According to RPBE//rev-vdW-DF2, SiH4(ads) → SiH3(ads) + H(ads) on Si-terminated NiSi2(111), CH2CHCH2-precovered at 5.2 nm⁻² (surface cell area 1.15 nm²) (remark: the layer has a lower arrangement that the search missed; the surface itself rearranges; the search may have missed a lower arrangement of the layer) has a transition-state energy relative to the gas-phase reactant of 2.04 eV. At the RPBE//rev-vdW-DF2 level, MoO2Cl2(ads) → MoOCl2(ads) + O(ads) on Mo3Si(110) (Si termination, Cl precoverage 7.4 nm⁻²) (surface cell area 1.35 nm²) (remark: the layer rearranges into a higher form than its reference, and a lower one may exist; any barrier to entering the layer is left out) shows a transition-state energy relative to the gas-phase reactant of 2.02 eV. At the optB88-vdW//rev-vdW-DF2 level, the reaction N2H4* → 2 NH2* on Ru(0001) precovered with 3.1 Me-amd per nm² (1.59 nm² cell, Me-amd: N,N'-dimethylacetamidinate) (remark: the same calculation in rev-vdW-DF2 missed its lab check on clean surfaces' barriers; any barrier to entering the layer is left out) shows a transition-state energy relative to the gas-phase reactant of -0.22 eV. At the r2SCAN+rVV10//rev-vdW-DF2 level, NH3* → NH2* + H* on Ir(211) already carrying 1.8 × 10¹⁴ CH2CHCH2/cm² (surface cell area 1.09 nm²) (remark: the same calculation in rev-vdW-DF2 missed its lab check on clean surfaces' barriers; any barrier to entering the layer is left out) shows a transition-state energy relative to the gas-phase reactant of -0.28 eV. At the r2SCAN+rVV10//rev-vdW-DF2 level, the reaction SiH4* → SiH3* + H* on Rh(111) precovered with 2.5 Me-amd per nm² (1.57 nm² cell, Me-amd: N,N'-dimethylacetamidinate) (remark: the same calculation in rev-vdW-DF2 missed its lab check on clean surfaces' barriers; the path may rise further; only an estimate, as no saddle converged; the slab's lower magnetic state isn't used) shows a transition-state energy relative to the gas-phase reactant of -0.11 eV. According to RPBE//rev-vdW-DF2, the dissociation of adsorbed HCl into adsorbed Cl and H on the Si-terminated (112) surface of tetragonal WSi2 at an initial nitrogen coverage of 7.2 atoms/nm² (surface cell area 1.24 nm²) (remark: the saddle has no imaginary mode on a rigid slab; the surface itself rearranges; any barrier to entering the layer is left out) has a transition-state energy relative to the gas-phase reactant of 0.25 eV. According to RPBE//rev-vdW-DF2, the reaction Si2Cl6* → SiCl2SiCl3* + Cl* on Si-terminated IrSi(011) (axes b < a < c) precovered with 7.6 Si per nm² (1.57 nm² cell) has a transition-state energy relative to the gas-phase reactant of 1.12 eV. At the RPBE//rev-vdW-DF2 level, the reaction Co(tmeda)Cl2* → CoCl2* + tmeda* on Co/Si-terminated CoSi(100) precovered with 20.5 Co per nm² (1.56 nm² cell, tmeda: tetramethylethylenediamine) (remark: may include the slab's own magnetism; only an estimate, as no saddle converged; the top lies below the separated reactants or products) shows a transition-state energy relative to the gas-phase reactant of -1.18 eV. According to RPBE//rev-vdW-DF2, the elementary step Si3H8* ⟶ SiH3SiH2* + SiH3* on NbSi2(10-12) (Si termination) precovered with 3.9 N(CH3)2/nm² (surface cell area 1.53 nm²) (remark: the surface itself rearranges; the layer rearranges into a higher form than its reference, and a lower one may exist; any barrier to entering the layer is left out; only an estimate, as no saddle converged) has a transition-state energy relative to the gas-phase reactant of 2.37 eV. At the r2SCAN+rVV10//rev-vdW-DF2 level, the reaction MoCp(CO)2(NO)* → Mo(CO)2(NO)* + (Cp)* on Mo(110) precovered with 6.8 O per nm² (1.75 nm² cell) (remark: the same calculation in rev-vdW-DF2 missed its lab check on clean surfaces' barriers; DFT didn't follow the whole path; the saddle is mainly another motion than the bond's breaking) shows a transition-state energy relative to the gas-phase reactant of -2.42 eV. At the RPBE//rev-vdW-DF2 level, the decomposition of Al(C2H5)3* to Al(C2H5)2* + C2H5* on hfac-covered Al-terminated θ-CuAl2(001) at 2.2 hfac/nm² (1.83 nm² cell, hfac: hexafluoroacetylacetonate) (remark: the barrier may be too high, as the path starts above the reactants' lowest state; the surface itself rearranges; counts from the reactant's rearranged layer; the top may be too high, as its layer is in a higher form than the reactant's; the search may have missed a lower arrangement of the layer; any barrier to entering the layer is left out; only an estimate, as no saddle converged) shows a transition-state energy relative to the gas-phase reactant of 0.89 eV. According to r2SCAN+rVV10//rev-vdW-DF2, AlI3(ads) → AlI2(ads) + I(ads) on Al3Ti(110) (Al termination, F precoverage 15.0 nm⁻²) (surface cell area 1.4 nm²) (remark: the same calculation in rev-vdW-DF2 missed its lab check on clean surfaces' barriers; the layer has a lower arrangement that the search missed; the surface itself rearranges; the layer rearranges into a higher form than its reference, and a lower one may exist; may include a further rebuilding of the surface; any barrier to entering the layer is left out; only an estimate, as no saddle converged) has a transition-state energy relative to the gas-phase reactant of 0.02 eV.